Within r²SCAN, SrCa(O2)2 (C2/m, No. 12) is found to have a theoretical density of 4.09 g/cm3, a formation energy with respect to competing phases of 53 meV atom⁻¹ and an energy of cohesion of 4.62 eV atom⁻¹. hcp Gd (P63/mmc, No. 194) was studied in r2SCAN+rVV10, where its theoretical density equals 7.87 g/cm3, its formation energy with respect to competing phases equals 0 meV atom⁻¹, its energy of cohesion equals 4.29 eV atom⁻¹ and its DOS at EF equals 0.55 per eV per atom. In experiments on it, the density is 7.901 g/cm³ (298 K) and the cohesive energy is 4.12 eV per atom (heat of atomization). Within r²SCAN, LaIr4In6 intermetallic (I-42m, No. 121) is found to have a theoretical density of 10.99 g/cm3, a formation energy with respect to competing phases of 34 meV atom⁻¹, an energy of cohesion of 4.64 eV atom⁻¹ and a DOS at EF of 0.58 per eV per atom. Within r²SCAN, SrTm2O4 (Pnma) is found to have a theoretical density of 8.32 g/cm3 and a formation energy with respect to competing phases of -21 meV atom⁻¹. Within r2SCAN+D4, the zirconium sulfide ZrS3 (P21/m, No. 11) is found to have a theoretical density of 3.68 g/cm3. Experiment gives it a density of 3.66 g/cm³ (monoclinic, 298 K). Within r²SCAN, the strontium manganese ruthenium oxide Sr10MnRu4O20 (I4/m, No. 87) is found to have a theoretical density of 5.72 g/cm3, a formation energy with respect to competing phases of 4 meV atom⁻¹, an energy of cohesion of 5.38 eV atom⁻¹ and a DOS at EF of 0.08 per eV per atom. Within r²SCAN, Li3BiSiO5 (Pna21, No. 33) is found to have a theoretical density of 4.84 g/cm3, a formation energy with respect to competing phases of 70 meV atom⁻¹ and an energy of cohesion of 4.81 eV atom⁻¹. Hf2NbMn8Al (P3m1) was studied in r²SCAN, where its theoretical density equals 8.33 g/cm3, its formation energy with respect to competing phases equals 41 meV atom⁻¹, its energy of cohesion equals 4.18 eV atom⁻¹ and its DOS at EF equals 0.52 per eV per atom. Within r2SCAN+rVV10, Ag16Sn7WSe16S8 (Pm) is found to have a theoretical density of 5.71 g/cm3, a formation energy with respect to competing phases of 86 meV atom⁻¹ and an energy of cohesion of 3.39 eV atom⁻¹. Within r2SCAN+rVV10, rock-salt SnTe (Fm-3m) is found to have a theoretical density of 6.46 g/cm3, an energy of cohesion of 3.27 eV atom⁻¹ and a DOS at EF of 0.002 per eV per atom. When it is measured, the density is 6.45 g/cm³ (cubic) and the cohesive energy is 568 kJ/mol (heats of formation). the zirconium zinc nitride Zr2ZnN (Cmcm, No. 63) was studied in GGA-PBEsol, where its theoretical density equals 7.15 g/cm3, its formation energy with respect to competing phases equals 20 meV atom⁻¹ and its DOS at EF equals 0.55 per eV per atom. Within r²SCAN, Ba3Sn2 intermetallic (P4/mbm, No. 127) is found to have a theoretical density of 4.99 g/cm3, a formation energy with respect to competing phases of 94 meV atom⁻¹, an energy of cohesion of 3.24 eV atom⁻¹ and a DOS at EF of 1.00 per eV per atom. the magnesium niobium nitride Mg2NbN3 (C2/c, No. 15) was studied in MS2, where its theoretical density equals 4.17 g/cm3. In3AsO7 (P21/m, No. 11) was studied in r²SCAN, where its theoretical density equals 7.04 g/cm3, its formation energy with respect to competing phases equals 24 meV atom⁻¹ and its energy of cohesion equals 4.41 eV atom⁻¹. the erbium copper tungsten oxide ErCuW2O8 (P-1, No. 2) was studied in HSE06, where its theoretical density equals 7.84 g/cm3 and its formation energy with respect to competing phases equals 47 meV atom⁻¹. SrBi2Te4 (R-3m) was studied in r2SCAN+rVV10, where its theoretical density equals 6.72 g/cm3, its formation energy with respect to competing phases equals 41 meV atom⁻¹ and its energy of cohesion equals 3.15 eV atom⁻¹. Sc8ReAu2 intermetallic (C2/m, No. 12) was studied in r²SCAN, where its theoretical density equals 6.67 g/cm3, its formation energy with respect to competing phases equals 7 meV atom⁻¹, its energy of cohesion equals 4.65 eV atom⁻¹ and its DOS at EF equals 0.86 per eV per atom. SrCo2(AsO4)2 (P-1) was studied in r2SCAN+U, where its theoretical density equals 4.81 g/cm3 and its formation energy with respect to competing phases equals -10 meV atom⁻¹. Within r2SCAN+rVV10, Cs4CdAs14 (P21/c) is found to have a theoretical density of 4.42 g/cm3, a formation energy with respect to competing phases of -8 meV atom⁻¹ and an energy of cohesion of 2.88 eV atom⁻¹. Within r2SCAN+rVV10, TlBrCl (Fmm2, No. 42) is found to have a theoretical density of 5.10 g/cm3, a formation energy with respect to competing phases of 28 meV atom⁻¹ and an energy of cohesion of 2.55 eV atom⁻¹. Bi3TeS2 (P-3m1) was studied in r2SCAN+D4, where its theoretical density equals 7.52 g/cm3, its formation energy with respect to competing phases equals 25 meV atom⁻¹ and its DOS at EF equals 0.07 per eV per atom. Within r²SCAN, the yttrium beryllium sulfide Y5BeS4 (I4/m, No. 87) is found to have a theoretical density of 4.50 g/cm3, a formation energy with respect to competing phases of 7 meV atom⁻¹, an energy of cohesion of 5.47 eV atom⁻¹ and a DOS at EF of 0.30 per eV per atom. Within r2SCAN+rVV10, Zn4TeSe3 (P-43m, No. 215) is found to have a theoretical density of 5.46 g/cm3, a formation energy with respect to competing phases of 20 meV atom⁻¹ and an energy of cohesion of 2.90 eV atom⁻¹. CrOF (Pmmn, No. 59) was studied in r2SCAN+rVV10, where its theoretical density equals 4.51 g/cm3, its formation energy with respect to competing phases equals 50 meV atom⁻¹ and its energy of cohesion equals 5.22 eV atom⁻¹. Within r²SCAN, SrAuIn3 intermetallic (I4mm, No. 107) is found to have a theoretical density of 7.90 g/cm3, a formation energy with respect to competing phases of -21 meV atom⁻¹, an energy of cohesion of 3.05 eV atom⁻¹ and a DOS at EF of 0.37 per eV per atom. Within r²SCAN, CaMg3Si4O12 (C2, No. 5) is found to have a theoretical density of 3.20 g/cm3, a formation energy with respect to competing phases of 16 meV atom⁻¹ and an energy of cohesion of 6.11 eV atom⁻¹. Sc2GeN (P63/mmc, No. 194) was studied in r²SCAN, where its theoretical density equals 4.78 g/cm3, its formation energy with respect to competing phases equals 100 meV atom⁻¹, its energy of cohesion equals 5.61 eV atom⁻¹ and its DOS at EF equals 0.26 per eV per atom. CaMg4Sn2 intermetallic (P42/mnm, No. 136) was studied in r²SCAN, where its theoretical density equals 3.51 g/cm3, its formation energy with respect to competing phases equals 54 meV atom⁻¹, its energy of cohesion equals 2.54 eV atom⁻¹ and its DOS at EF equals 0.36 per eV per atom. TmSb15Br48 (Cm) was studied in HSE06+D3, where its theoretical density equals 4.82 g/cm3 and its formation energy with respect to competing phases equals 22 meV atom⁻¹. MgFeGe2O6 (C2/c) was studied in r2SCAN+U, where its theoretical density equals 4.79 g/cm3 and its formation energy with respect to competing phases equals 9 meV atom⁻¹. Within r²SCAN, ScAsS (P4/nmm) is found to have a theoretical density of 4.63 g/cm3, a formation energy with respect to competing phases of 57 meV atom⁻¹, an energy of cohesion of 4.79 eV atom⁻¹ and a DOS at EF of 0.05 per eV per atom. Within r²SCAN, Na5P3O10 (C2/c, No. 15) is found to have a theoretical density of 2.64 g/cm3, a formation energy with respect to competing phases of -3 meV atom⁻¹ and an energy of cohesion of 4.86 eV atom⁻¹. As measured, Na5P3O10 (phase not stated) has a density of 2.52 g/cm³.